Computed values

AgYTe<sub>2</sub> (P3m1), wavelength: 10600 by at 10600 nm, r2SCAN carried to HSE06's gap by Miller's rule => maximum phase-matched d<sub>eff</sub> at 10600 nm 29.19 pm/V, squared phase-matched non-linear coefficient over refractive index cubed at 10600 nm 37.92 pm²/V², d<sub>powder</sub>(10600 nm) 22.02 pm/V, d<sub>max</sub> at 10600 nm for E(2ω) ∥ E(ω) 33.27 pm/V